1. a-InGaZnO₄, Zn atom (bonded to 4 O; 3.97 Å from the defect) at an O vacancy holding two H (charge 0; as two H on metals; the missing O was bonded to 1 In, 1 Ga and 1 Zn; nearest metals Ga at 1.9 Å, Zn at 2.3 Å, In at 2.5 Å, Ga at 2.8 Å and Ga at 3.1 Å): HSE06 on r²SCAN geometries (remark: such values missed their lab check; a learned potential made the glass; includes a lasting rearrangement of the glass) QCC C_Q for Zn-67 23.1 MHz
2. amorphous In-Ga-Zn oxide (In:Ga:Zn = 4:1:1), Zn atom (bonded to 4 O; 2.18 Å from the defect) at interstitial H (charge +1; as a hydroxyl; nearest metals Zn at 2.2 Å, Zn at 2.3 Å, In at 2.7 Å, In at 2.7 Å and In at 2.8 Å): LAK on r²SCAN geometries (remark: such values missed their lab check; a learned potential made the glass; includes a lasting rearrangement of the glass) QCC C_Q for Zn-67 18.5 MHz